Simulation summary

Sn4SSe7 (C2)
functional: SevenNet-l3i5 (machine-learned potential)
bulk modulus: 12 GPa

Nb2Ti3N5 (I4/mmm)
functional: MACE-MPA-0 (machine-learned potential)
bulk modulus: 274 GPa